rhombohedral Li4Ag2InBi(11-20) (space group R3m), 7.0 Å film / RPBE (remark: doubtful: it includes the strain energy of another functional's geometry) / E_surf 0.6 J m-2
chalcopyrite NaPN2 (space group I-42d), (110) surface, 7.0 Å film / r2SCAN (remark: doubtful: it includes the strain energy of another functional's geometry) / E_surf 1.5 J m-2
monoclinic PdNi(100) (space group C2/m), 8.7 Å film / EAM (force field) / E_surf 1.6 J m-2
RuNiAl2 (space group P4/mmm), (110) surface, 6.3 Å film / PBE (remark: doubtful: it includes the strain energy of another functional's geometry) / E_surf 1.9 J m-2
Ta2MoCo (space group Fm-3m), (110) surface, 8.8 Å film / PBE (remark: doubtful: it includes the strain energy of another functional's geometry) / E_surf 2.6 J m-2
orthorhombic La2Ni2Ga3Al(100) (space group Cmmm), 4.2 Å film / MACE-MPA-0 (machine-learned potential) / E_surf 1.1 J m-2
wurtzite GaP (space group P63mc), (10-10) surface, 6.6 Å film / PBE (remark: doubtful: it includes the strain energy of another functional's geometry) / E_surf 0.6 J m-2 [expt.: GaP (F-43m): surface energy 2 J/m² (single crystal, (111) face, indentation bend fracture)]
Mg3Zn2O5 (space group C2/m), (100) surface, 13.1 Å film / rigid-ion Morse (force field) / E_surf 2.8 J m-2
orthorhombic AlGa2N3(100) (space group Imm2), 6.3 Å film / r2SCAN / E_surf 2.2 J m-2
SrCu2As2 (space group I4/mmm), (101) surface, 7.7 Å film / RPBE (remark: doubtful: it includes the strain energy of another functional's geometry) / E_surf 0.6 J m-2
Si-II(110), 11.9 Å film / SCC-DFTB (tight binding) / E_surf 1.0 J m-2 [expt.: Si (Fd-3m): surface energy 1.81 J/m² (single crystal, (110) face, double cantilever beam)]
trigonal MgZnSSe(11-20) (space group P3m1), 4.0 Å film / PBE / E_surf 0.3 J m-2
monoclinic TaNbP2(010) (space group Pc), 14.1 Å film / PBEsol / E_surf 2.6 J m-2
orthorhombic NbV(100) (space group Cmmm), 8.0 Å film / MACE-MPA-0 (machine-learned potential) / E_surf 2.3 J m-2
Pb5S4Se (space group C2/m), (010) surface, 6.4 Å film / PBE / E_surf 0.5 J m-2
CsSrBr3 (space group Pnma), (100) surface, 8.4 Å film / LDA (remark: doubtful: it includes the strain energy of another functional's geometry) / E_surf 0.3 J m-2